TaRhW₂ in #123 by PBEsol -> lowest ω_opt(Γ) (< 0 if imaginary) 104.3 1/cm
ordered Mg₀.₅Zn₀.₅O in #123, biaxial ε∥ = +1.2%, (001) plane by MS2 -> volume 9.7 Å³/atom
ordered GaP₀.₇₅As₀.₂₅ in #115 by PET-MAD-S 1.6 (machine-learned potential) -> average lattice thermal conductivity at 300 K 40.11 W/(m K), basal-plane (⊥ c) lattice thermal conductivity at T = 300 K 43.42 W/(m K), lattice thermal conductivity in the c direction at 300 K 33.49 W/(m K), average κL at 300 K (isotopically pure) 41.54 W/(m K)
cubic K₃Sb by PBEsol -> lowest ω_opt(Γ) (< 0 if imaginary) 60.50 1/cm